DFT results

rhombohedral Li<sub>2</sub>ScGaBr<sub>6</sub> (R3) / r2SCAN+rVV10 shifted to the HSE06 gap / direct optical absorption onset E<sub>onset</sub> at 1 μm⁻¹: 3.34 eV / computed absorption onset energy minus bandgap: 0.11 eV / direct optical absorption onset E<sub>onset</sub> at 10 μm⁻¹: 3.36 eV / direct-transition absorption coefficient α(589 nm): 0.00 per μm / theoretical maximum power conversion efficiency of a 0.5 μm thick solar cell from direct absorption: 1.9 %
orthorhombic RbLiNp<sub>2</sub>Te<sub>4</sub> (Cmcm) / r2SCAN+rVV10 / enthalpy of formation: -1.4 eV atom⁻¹
trigonal KLiPbF<sub>6</sub> (P-31c) / HSE06 / computed smallest direct band-gap energy E<sub>g</sub>,dir: 5.72 eV / computed band-gap energy (incl. SOC): 5.73 eV / computed SOC-corrected minimum direct gap: 5.73 eV
cubic Ca<sub>3</sub>Co<sub>4</sub>P<sub>4</sub> (I-43m) / r²SCAN / optical absorption per unit volume of a small spherical particle in water between 400 and 700 nm: 19 μm²/μm³ / optical absorption per unit volume of a small spherical particle in water between 700 and 1350 nm: 4.6 μm²/μm³
orthorhombic MgNi<sub>2</sub>O<sub>4</sub> (Pnma) / r2SCAN+U / computed band gap E<sub>g</sub>: 0.0 eV
orthorhombic LiGa<sub>2</sub>SnBr<sub>5</sub> (Cmc2<sub>1</sub>), 119Sn Mössbauer spectrum / r2SCAN+rVV10 / chemical isomer shift of tin relative to SnO<sub>2</sub> or CaSnO<sub>3</sub>: 3.95 mm/s / Sn quadrupole splitting: 0.42 mm/s / principal EFG component V<sub>zz</sub> at the Sn site: -4.95 ×10²¹ V/m² / (V<sub>xx</sub> − V<sub>yy</sub>)/V<sub>zz</sub> at the Sn site: 0.39
monoclinic Ru<sub>2</sub>As<sub>3</sub>P (Pm) / r²SCAN / atomic volume: 16 Å^3/atom
orthorhombic Mg<sub>6</sub>NiCu (Amm2) / r²SCAN / ħω_p: 6.13 eV / Fermi velocity v<sub>F</sub> (rms): 8.63 ×10⁵ m/s / ρλ: 11.7 ×10⁻¹⁶ Ω m² / minimum plasma energy ħω_p: 5.63 eV / maximum plasma energy ħω_p: 6.58 eV / electrical resistivity times electron mean free path (ρ·λ) for transport along the best axis: 10.3 ×10⁻¹⁶ Ω m²
tetragonal Ca<sub>5</sub>GaAl<sub>2</sub> (I4/mcm) / r²SCAN / average Ca Bader charge: 1.27 e / average Ga Bader charge: -2.68 e / average Al Bader charge: -1.84 e
La4Pt5Au2 (P2/m) / r²SCAN / elastic shear modulus: 25.2 GPa / Young modulus: 69.4 GPa / ν: 0.38 / ρ<sub>calc</sub>: 12.4 g/cm3 / modulus of hydrostatic compression: 89.0 GPa / universal elastic anisotropy index: 0.85
monoclinic Rb<sub>2</sub>In<sub>2</sub>SnO<sub>6</sub> (C2/m), 119Sn Mössbauer spectrum / r²SCAN / chemical isomer shift of tin relative to SnO<sub>2</sub> or CaSnO<sub>3</sub>: 0.30 mm/s / Sn quadrupole splitting: -0.56 mm/s / principal EFG component V<sub>zz</sub> at the Sn site: 6.77 ×10²¹ V/m² / (V<sub>xx</sub> − V<sub>yy</sub>)/V<sub>zz</sub> at the Sn site: 0.08
monoclinic SrBiCoRuO<sub>6</sub> (Pc), 99Ru Mössbauer spectrum / r²SCAN / isomer shift (IS) at the Ru site relative to Ru metal: -0.03 mm/s / quadrupole coupling eQV_zz at the Ru site: -0.35 mm/s / principal EFG component V<sub>zz</sub> at the Ru site: -4.56 ×10²¹ V/m² / (V<sub>xx</sub> − V<sub>yy</sub>)/V<sub>zz</sub> at the Ru site: 0.13